{"compound": "HZO", "space_group": "#7", "system": "complex formed by strontium at the hafnium position and magnesium at the hafnium position, polar orthorhombic phase, Hf and Zr in alternate (001) planes, charge -1, spin 1/2, about C1 symmetry, nucleus: Hf with 7 O at 2.05 to 2.27 Å, 4.56 Å from the atom with the most spin", "method": "r2SCAN on HSE06 geometries", "remark": "this charge is never the stable one", "spin density integrated over the atom's Voronoi cell [electrons]": 0.000}
{"compound": "4H-silicon carbide", "system": "complex formed by fluorine at the carbon position and arsenic at the silicon position, 4H polytype, charge +1, spin 1/2, on the hexagonal site of Si and the quasi-cubic site of C, about C1 symmetry, nucleus: Si with 4 C at 1.88 to 1.90 Å, 3.11 Å from the atom with the most spin", "method": "PBEsol on HSE06 geometries", "spin density integrated over the atom's Voronoi cell [electrons]": 0.011}
{"compound": "ferroelectric orthorhombic hafnium dioxide", "system": "complex formed by fluorine at the oxygen position and fluorine at the oxygen position, charge +1, spin 1/2, on the O site with 3 Hf at a mean 2.10 Å and the O site with 3 Hf at a mean 2.10 Å, about C1 symmetry, nucleus: F with 3 Hf at 2.17 to 2.34 Å, part of the defect, 2.17 Å from the atom with the most spin", "method": "r2SCAN on HSE06 geometries", "remark": "this charge is never the stable one; the electron may be partly the host's own", "spin density integrated over the atom's Voronoi cell [electrons]": 0.008}